{"compound": "rhombohedral ordered Hf0.5Zr0.5N", "space_group": "R-3m, rhombohedral", "system": "compare: structure", "method": "PBEsol against the same structure relaxed again", "ΔE (PBEsol) with respect to the trial's reported lower-lying structure [meV/atom]": 28}